Simulation summary

* Hf$_{0.5}$Zr$_{0.5}$O$_2$ in the tetragonal P42/nmc structure with Ca replacing 6.25% of the cations, charge-balanced by vacancies on 3.12% of the O sites, -2% biaxial strain relative to the polar phase's (001) plane, lowest-energy orientation for this phase, one Hf$_{15}$Zr$_{15}$Ca$_2$O$_{62}$ SQS cell: r²SCAN+rVV10 (remark: the tetragonal cell is distorted, and is tetragonal only on average) volume per cation site 33.06 Å³, mean in-plane stress (positive if tensile) -5.2 GPa
* Ce-doped orthorhombic Pbcn Hf$_{0.5}$Zr$_{0.5}$O$_2$ with 6.25% of cation sites doped, +3% biaxial strain relative to the polar phase's (111) plane, lowest-energy orientation for this phase, one Hf$_{15}$Zr$_{15}$Ce$_2$O$_{64}$ SQS cell: r²SCAN+rVV10 volume per cation site 36.98 Å³, mean in-plane stress (positive if tensile) 4.2 GPa
* layered hexagonal (held flat) AlN with Ca on 8.33% of the cation sites and Si on 8.33% of the cation sites, clamped to the wurtzite phase's (0001) plane at +3% biaxial strain, one quasi-random Al40Ca4Si4N48 cell: r²SCAN+rVV10 volume per cation site 19.54 Å³, c/a ratio 1.333, mean in-plane stress (positive if tensile) -14.9 GPa
* Pca2₁ HfO$_2$ with 3.12% Ba on cation sites, compensated by vacancies on 1.56% of O sites, +2% biaxial strain relative to the polar phase's (111) plane, lowest-energy orientation for this phase, one Hf$_{31}$BaO$_{63}$ SQS cell: r²SCAN+rVV10 volume per cation site 34.19 Å³, mean in-plane stress (positive if tensile) 6.4 GPa
* polar orthorhombic (space group No. 29) Hf$_{0.5}$Zr$_{0.5}$O$_2$ with Si on 6.25% of cation sites and uncompensated V_O on 1.56% of the O sublattice, fully relaxed, single Hf$_{15}$Zr$_{15}$Si$_2$O$_{63}$ SQS: r²SCAN+rVV10 volume per cation site 33.38 Å³, mean polar displacement of the anions from their fluorite sites 0.211 Å
* Hf$_{0.5}$Zr$_{0.5}$O$_2$:Ce (Pca2₁, Ce on 3.12% of cation sites), zero external stress, single Zr$_{16}$Hf$_{15}$CeO$_{64}$ SQS cell, concerted ferroelectric switching via tetragonal geometry: r²SCAN+rVV10 volume per cation site (at the transition state) 33.79 Å³, calculated band gap (at the transition state) 2.67 eV
* lanthanum and niobium co-doped HfO$_2$, monoclinic P21/c polymorph, 6.25% and 6.25% of cation sites respectively, -2% biaxial strain relative to the polar phase's (001) plane, lowest-energy orientation for this phase, one Hf$_{28}$La$_2$Nb$_2$O$_{64}$ SQS cell: r²SCAN+rVV10 volume per cation site 33.93 Å³, mean in-plane stress (positive if tensile) -9.6 GPa
* Pca2₁ Hf$_{0.5}$Zr$_{0.5}$O$_2$ with 6.25% Gd on cation sites and 3.12% F on anion sites, 0 GPa, one Hf$_{15}$Zr$_{15}$Gd$_2$O$_{62}$F$_2$ quasirandom supercell, lowest of the unconstrained ferroelectric switching paths found, 32 formula units: r²SCAN+rVV10 (remark: 4f levels left out) volume per cation site (at the transition state) 33.70 Å³, calculated band gap (at the transition state) 4.61 eV